Simulation summary

Tl₃Pu₂TiTe₆ [C2/m, No. 12] by r2SCAN+rVV10 → volume 33.3 Å³/atom
Ni₆Zn₂B [Fm-3m, No. 225] by r²SCAN → states at the Fermi level per eV per atom of its element (Ni 3d) 1.13, states at the Fermi level per eV per atom of its element (Zn 3d) 0.017, states at the Fermi level per eV per atom of its element (B 2p) 0.13
RbLa₂CuSe₃S [Cmcm, No. 63] by r2SCAN+rVV10 shifted to the HSE06 gap → refractive index at 589 nm (along a) 2.67, refractive index at 589 nm (along b) 2.56, refractive index at 589 nm (along c) 2.71
BaAgInTe₃ [P2₁/m, No. 11] by r2SCAN+rVV10 → electrons per atom (filled shells, In 5p) 1.7, electrons per atom (filled shells, Te 5s) 1.8, band centre from the valence band top (filled shells, Te 5s) -10.80 eV, electrons per atom (filled shells, Te 5p) 4.8, band centre from the valence band top (filled shells, Te 5p) -2.18 eV
Sc₂SnGe [P2₁/m, No. 11] by r²SCAN → mean interband ε2 from 800 to 2500 nm 22
Sc2Pd3In5 [Cmc21] by r²SCAN → nearest neighbours (Pd–In) 2.64 Å, nearest neighbours (Sc–Pd) 2.83 Å
BaLa2Ir [R-3m] by r²SCAN → states at Fermi level with spin-orbit coupling 0.74 per eV per atom
Sn₂GeSi [I-42d, No. 122] by r²SCAN → electrons per atom (filled shells, Sn 5s) 1.3, band centre from the valence band top (filled shells, Sn 5s) -8.07 eV, electrons per atom (filled shells, Sn 5p) 2.5, band centre from the valence band top (filled shells, Sn 5p) -3.54 eV, electrons per atom (filled shells, Ge 4s) 1.4, band centre from the valence band top (filled shells, Ge 4s) -9.00 eV
Tl₂HfSb₂O₆ [C2/m, No. 12] by r2SCAN+rVV10 → mean Bader charge (Tl) 0.70 e, mean Bader charge (Hf) 2.76 e, mean Bader charge (Sb) 1.83 e, mean Bader charge (O) -1.30 e
Ca₂Au₂Ga₃ [C2/m, No. 12] by r²SCAN → interband ε2 (3 eV) 7.3, interband ε2 (5 eV) 5.4
ScZr₁₄Nb [Amm2, No. 38] by r²SCAN → field gradient Vzz (Sc) -0.83 ×10²¹ V/m², field gradient's asymmetry (Sc) 0.08, quadrupole coupling size (Sc) 4.43 MHz, highest NQR line (Sc) 0.948 MHz, field gradient Vzz (Nb) -1.16 ×10²¹ V/m², field gradient's asymmetry (Nb) 0.92
Li4Pu3HfS8 [R-3m] by r²SCAN → formation energy -1.85 eV/atom